r²SCAN+D4 gives YCI (C2/m) an E_f of -1.06 eV atom⁻¹.
r2SCAN predicts that the copper tantalum oxide CuTa₂O₆ (P2₁/c) has an E_f of -2.55 eV atom⁻¹.
r2SCAN gives intermetallic ScPt₂In (Fm3̄m) an E_f of -1.01 eV atom⁻¹.
r²SCAN+U gives K₂FeGeO₄ (Pca2₁) an E_f of -1.87 eV atom⁻¹.
r2SCAN gives Hf4S (P2/c) an E_f of -0.63 eV atom⁻¹.
r2SCAN gives the lanthanum copper silicide LaCuSi₂ (Cmcm) an E_f of -0.65 eV atom⁻¹.
r²SCAN+rVV10 predicts that the lutetium indium nitride LuInN₂ (R3̄m) has an E_f of -1.07 eV atom⁻¹.
r2SCAN predicts that the scandium selenide Sc₃Se₄ (Cmmm) has an E_f of -1.96 eV atom⁻¹.
r2SCAN gives intermetallic RuPtAl₂ (P2₁) an E_f of -0.82 eV atom⁻¹.
r²SCANh predicts that the indium aluminum phosphide In₂AlP₃ (P3m1) has an E_f of -0.50 eV atom⁻¹.
r²SCAN+rVV10 gives LiAgAl2Te4 (I-4) an E_f of -0.61 eV atom⁻¹.
r²SCAN+rVV10 predicts that Ge₃Te₂Cl₆ (P2₁/c) has an E_f of -0.76 eV atom⁻¹.
rev-vdW-DF2 predicts that SrZnOSe (Cmcm) has an E_f of -1.81 eV atom⁻¹.
rev-vdW-DF2 predicts that NH₄Cl (P4/nmm) has an E_f of -0.64 eV atom⁻¹. In the lab, NH4Cl (solid, Pm-3m) shows a formation enthalpy of -314.4 kJ/mol (298 K).
r2SCAN gives CuHg2AlS4 (I-4) an E_f of -0.59 eV atom⁻¹.
r2SCAN gives the scandium platinum tin telluride Sc₂Pt₂SnTe (I4̄2d) an E_f of -1.23 eV atom⁻¹.